Simulation summary

r²SCAN gives cubic intermetallic HoNi4In in F-43m, no. 216 a bulk modulus of 152 GPa.

r2SCAN+rVV10 predicts that cubic ruthenium gallium arsenide Ru3Ga2As5 in I-43m, no. 217 has a bulk modulus of 164 GPa.